DFT results

According to r2SCAN+rVV10 with HSE06 band edges, Fm-3m GeTe(110) on Fd-3m La2Zr2O7(110) has a hole barrier from GeTe into La2Zr2O7 of 3.33 eV and an electron barrier from La2Zr2O7 into GeTe of -1.94 eV.